DFT results

- barium palladium oxide BaPd₃O₄ (Pm3̄n): r2SCAN intraband plasma frequency 0.95 eV, square root of the mean-square Fermi velocity 1.71 ×10⁵ m/s, resistivity–mean free path product (ρλ) 108 ×10⁻¹⁶ Ω m²